| Crystal | Symmetry | System | lab value | Theory | Calculated band gap [eV] |
|---|---|---|---|---|---|
| tetragonal AlRh$_2$Fe | P4/mmm, no. 123 | on the lattice of FeRh2In | - | WC | 0.00 |
| trigonal Al$_2$CuRu$_3$ | P3m1, no. 156 | - | - | r2SCAN meta-GGA | 0.00 |
| KAgO2 | Pmmm | - | - | evGW@r2SCAN | 3.44 |
| Mo3S4 | R-3 | -0.75% uniaxial strain along [1-100] | unstrained Mo3S4 (Mo6PbS8 type, R-3): band gap 0 eV (a metal, no gap) | HSE06 hybrid DFT | 0.00 |
| Ni3Co | P63/mmc | -1.2% biaxial strain in the (0001) plane | - | HSE06 hybrid DFT | 0.00 |
| rhombohedral cuprous aluminate | R3m, no. 160 | - | - | HSE06 hybrid DFT | 0.00 |
| orthorhombic PdRuHf$_2$P$_2$ | Ama2, no. 40 | - | - | r2SCANh | 1.52 |
| In4AlPAs4 | Cm | - | - | HSE06 hybrid DFT | 0.96 |